First-principles data

| formula | case | theory | remark | result |
|---|---|---|---|---|
| methylated amorphous SiO2 (a model of SiOCH), with 2.8 Si-CH3 and 1.4 OH per nm², carrying the product of O-H* + Ru(tmm)(CO)3 → O-Ru(CO)3(tmm·H)* | reaction Ru(CO)3(tmm·H)* + H2 → RuH(CO)3* + tmm·H2, simulation cell cross-section 1.45 nm² | r2SCAN+rVV10 | not checked against measurements; one patch of a glass that a learned potential made; the precursor's own reaction is doubtful; the slab may have a lower form | ΔE‡ (from the adsorbed state) 1.19 eV; ETS − E(separated reactants) 1.12 eV; adsorbed-product state energy with respect to the isolated reactants -0.71 eV; ΔE, separated reactants → separated products 0.77 eV; overall reaction energy, separated reactants to separated products (annealed surface) 0.62 eV; desorption energy of the gaseous by-product 1.48 eV |
| Cl-covered Si(001)-2×1 | reaction Ge2H6(g) + Cl* → GeH3* + GeH3Cl(g) (exchange with a surface group; the two bonds swap partners) at a surface Si atom, 2.36 nm² cell | RPBE//r2SCAN+rVV10 | not checked against measurements | transition-state energy relative to the adsorbed state 3.15 eV; saddle-point energy relative to the separated reactants 3.31 eV |